In the lab, MgAl2O4 (Fd-3m) shows a density of 3.6 g/cm³ (spinel, 298 K) and a cohesive energy of 6.101 eV per atom. Calculations on magnesium aluminate spinel (Fd-3m, #227) with r2SCAN meta-GGA yield a density of 3.58 g/cm3, a decomposition energy ΔE_d (compound minus competing phases) of -41 meV per atom and a cohesive energy of 6.15 eV atom⁻¹.
Measurements on WN (hexagonal, P-6m2) find a density of 15940 kg/m³. With r2SCAN meta-GGA, we obtain for NbO-type tungsten mononitride (non-spin-polarized) a density of 14.29 g/cm3, a cohesive energy of 6.86 eV atom⁻¹ and a DOS(E_F) of 0.26 per eV per atom.